{"compound": "C on O's site with added H near the interface of amorphous HfO2 on amorphous InGa3Zn2O8", "system": "6.8 Å into the amorphous InGa3Zn2O8 from interface 2", "method": "DFT-HSE06", "remark": "one site in one model; this method missed its lab check", "C-13 Fermi-contact coupling constant of the atom with the highest spin density, charge state 0 [MHz]": 82.5}
{"compound": "C on Si's site with added F near the interface of nitrided SiO2 on the polar faces of 4H-SiC", "system": "0.7 Å inside 4H-SiC at interface 1 with nitrided SiO2 (Si face, (0001))", "method": "DFT-HSE06", "remark": "one site in one model; this method missed its lab check", "C-13 Fermi-contact coupling constant of the atom with the highest spin density, charge state 0 [MHz]": 88.5}